{"compound": "Y2BiP3", "space_group": "P-6m2", "system": "on the lattice of Y2TlP3", "method": "PBE", "calculated VBM–CBM gap [eV]": 0.00}